Simulation summary

| crystal | space group | case | method | remark | result | observed |
|---|---|---|---|---|---|---|
| PbCu₂GeS₄ | P3₁21, no. 152 | - | hybrid DFT (HSE06) | - | atomic volume 21.1 Å^3/atom | - |
| Ta₄O₇F₅ | C2/m, no. 12 | - | DFT (r2SCAN) | - | G 75 GPa; elastic modulus (E) 196 GPa | - |
| SrLaMoTcO₆ | Pc, no. 7 | - | r2SCAN+U with independent particles and r2SCAN+U's gap, where absorption reaches 1 per μm | by direct transitions alone, 0.26 eV above the indirect gap | photon energy at which the absorption coefficient reaches 1 μm⁻¹ 1.93 eV | - |
| K₄Hf₂(O₂)F₁₀ | C2/m, no. 12 | - | r2SCAN0 | - | ΔEf -3.46 eV per atom | - |
| half-Heusler TiNiSn | F-43m | (111) surface, no spin | DFT (r2SCAN) | - | surface energy σ 1.86 J/m2 | - |
| iron nickel boride Fe₅NiB₂ | Amm2, no. 38 | - | DFT (r2SCAN) | - | ΔEf -0.14 eV per atom | - |
| zinc monosulfide | Pa3̄, no. 205 | - | hybrid DFT (HSE06) | - | ΔEf -0.81 eV per atom | ZnS (phase not stated): formation enthalpy = -205.98 kJ/mol, or -1.0674 eV/atom (298.15 K) |
| scandium titanium nitride Sc₄TiN₅ | I4/m, no. 87 | double counting: following, bands: r2scan, kelvin: 600, wavelength: 633 | r2SCAN+DMFT at 600 K with no U on the anions, paramagnetic | - | lowest plasmon energy ħω_p from DMFT (highest-conductivity or averaged polarization) 1.47 eV | - |